Computed values

Crystal; Space group; Functional; Cell volume per atom [Å^3/atom]
cubic Lu2PdZn; Fm-3m; DFT-r2SCAN; 20.3